Simulation summary

Fe2Co3PtNi6 [#6] by EAM (force field) → incompressibility 177 GPa
Pt [#225] by DFT-PBE → incompressibility 250 GPa [measured: bulk modulus 278 GPa (compressibility)]
CdHgSTe [R3m] by DFT-PBE → incompressibility 40 GPa
Mg4SnN4 [#215] by PET-MAD-S 1.6 (machine-learned potential) → incompressibility 116 GPa